NiSi5P4 (I-4), gap: HSE06, wavelength: 388, period: 106, width: 32, height: 159; Meep, on r2SCAN with the gap of HSE06; polarization extinction ratio (PER) of the wire grid at 388 nm 55.9 dB; wire-grid transmittance T at λ = 388 nm 59 %